First-principles data

We ran GFN1-xTB (tight binding) on an isolated sheet of aluminum phosphide AlP and found that its lowest optical phonon at the zone centre (negative if imaginary) is 23.26 cm⁻¹.
When the yttrium scandium indium nitride YSc₆InN₈ (No. 12) is calculated with SevenNet-0 (machine-learned potential) (remark: without LO-TO splitting), the highest zone-center phonon is 600 cm-1.